formula  symmetry  functional  remark  result
monoclinic NdS2 (neodymium sulfide)  No. 14  r2SCAN shifted to the HSE06 gap  4f levels left out  theoretical absorption onset relative to the band gap 1.48 eV; photon energy hν at the 10 per micron onset of direct absorption 2.91 eV; direct optical absorption coefficient α at λ = 589 nm 0.084 per μm; ideal solar cell efficiency for a 0.5 μm thick absorber with direct absorption only 4.8 %
monoclinic Ca2ScMoO6 (calcium scandium molybdenum oxide)  No. 12  r2SCAN+U  -  hole effective mass along b 3.7 m_0; hole band mass in a direction inclined at 2° to [001] 7.0 m_0
orthorhombic Ba2PdCuSn4 intermetallic  No. 38  r²SCAN  -  nearest-neighbour Cu–Sn distance 2.65 Å; nearest-neighbour Pd–Sn distance 2.71 Å; nearest-neighbour Ba–Sn distance 3.58 Å
tetragonal La2NiPdN (lanthanum nickel palladium nitride)  No. 123  r²SCAN  -  unscreened Drude plasma frequency ħω_p 3.96 eV; unscreened plasma energy (minimum over polarisation directions) 3.68 eV; energy of the lowest plasmon mode 7.62 eV; αs (opaque sample) 50 %; daylight transmittance of a 10 nm film 28 %; hyperbolic bandwidth 0.00 eV
monoclinic NiMn2O6 (nickel manganese oxide)  No. 12  HSE06  -  theoretical band-gap energy 2.7 eV
NiPdCu6  P4/mmm  r²SCAN  -  mean atomic volume 12 A^3/atom
rhombohedral SrHg(SeO3)2  No. 148  r²SCAN  -  hole eff. mass (ab plane) 4.6 m_0; mh* (∥ c) 1.1 m_0
monoclinic Rh2PtGe4 (rhodium platinum germanide)  No. 12  r²SCAN  -  density of states at the Fermi level 0.33 per eV per atom
rhombohedral Ce2CoRu3 intermetallic  No. 166  r²SCAN  -  nearest-neighbour Co–Ru distance 2.51 Å; nearest-neighbour Ce–Ru distance 2.83 Å
trigonal HfTa4Nb intermetallic  No. 164  r²SCAN  -  unscreened Drude plasma frequency ħω_p 6.38 eV; unscreened plasma energy (minimum over polarisation directions) 6.26 eV; energy of the lowest plasmon mode 20.46 eV; plasmonic figure of merit −ε′/ε″ at 633 nm 1.2; αs (opaque sample) 30 %; daylight transmittance of a 10 nm film 51 %
orthorhombic Rb3NaS2 (rubidium sodium sulfide)  No. 72  HSE06  -  theoretical smallest direct gap 3.09 eV; theoretical E_gap with SO coupling 3.09 eV
triclinic BaFe(SeO4)2  No. 2  r2SCAN+U  -  nearest-neighbour Se–O distance 1.65 Å; nearest-neighbour Fe–O distance 2.12 Å; nearest-neighbour Ba–O distance 2.94 Å
YbCoC2  Amm2  r²SCAN  -  magnetic polarization J 0.23 T; spin polarization P at the Fermi energy -39 %
Ba3RhGa3  C2/m  r²SCAN  -  formation enthalpy -0.5 eV atom⁻¹
KCu(CO3)2  R-3  r²SCAN  -  hole eff. mass (ab plane) 2.7 m_0; mh* (∥ c) 45 m_0
monoclinic C13H14O5  No. 4  r2SCAN+rVV10  -  mean atomic volume 8 A^3/atom
monoclinic Ag2FeSbO6  No. 14  r2SCAN+U  -  electron effective mass 5.50 m_0
tetragonal GdScGeH  No. 139  r²SCAN  -  nearest-neighbour Gd–H distance 2.36 Å; nearest-neighbour Sc–Ge distance 2.81 Å
Ca3Ir2Ge3  Cmcm  r²SCAN  -  5d orbital population per Ir atom (occupied states) 8.3; occupied Ir 5d band center relative to the Fermi level -2.67 eV; 4s orbital population per Ge atom (occupied states) 1.6; occupied Ge 4s band center relative to the Fermi level -8.71 eV; 4p orbital population per Ge atom (occupied states) 3.3; occupied Ge 4p band center relative to the Fermi level -2.85 eV
tetragonal WPt14Cu intermetallic  No. 123  r²SCAN  -  mean W Bader volume 12.1 Å³; mean Pt Bader volume 15.7 Å³; mean Cu Bader volume 9.9 Å³
orthorhombic Mg(NO3)2  No. 29  r²SCAN  -  nearest-neighbour N–O distance 1.24 Å; nearest-neighbour Mg–O distance 2.07 Å
Ba2N2S  C2/c  r2SCAN+rVV10  -  size of the N NMR quadrupolar coupling CQ 0.758 MHz; frequency of the uppermost N NQR line 0.623 MHz; EFG tensor eigenvalue Vzz for S -0.39 ×10²¹ V/m²; asymmetry parameter η of the S EFG tensor 0.80; size of the S NMR quadrupolar coupling CQ 0.659 MHz; frequency of the uppermost S NQR line 0.363 MHz
WO(PO4)  C2/c  r2SCAN+U  -  mean W Bader volume 9.7 Å³; mean P Bader volume 2.7 Å³; mean O Bader volume 14.8 Å³
tetragonal LaTiGe (lanthanum titanium germanide)  No. 139  r²SCAN  -  4s orbital population per Ge atom (occupied states) 1.4; occupied Ge 4s band center relative to the Fermi level -8.22 eV; 4p orbital population per Ge atom (occupied states) 3.2; occupied Ge 4p band center relative to the Fermi level -2.06 eV